Simulation summary

According to r²SCAN, an O atom (bonded to 1 Ga and 2 Zn; 3.96 Å from the defect) at an O vacancy holding one H (charge -1; as H on metal; the missing O was bonded to 1 In, 1 Ga and 2 Zn; nearest metals Ga at 2.0 Å, In at 2.1 Å, Zn at 2.3 Å, Zn at 2.4 Å and In at 3.6 Å) in non-crystalline InGaZnO<sub>4</sub> (remark: such values missed their lab check; a learned potential made the glass; it may ionize in a larger cell; metals trap two of the electrons, and in HSE06 such forms are almost never as stable as charge +1) has a ¹⁷O quadrupolar coupling constant C_Q of 5.45 MHz and an EFG asymmetry parameter η of 0.85.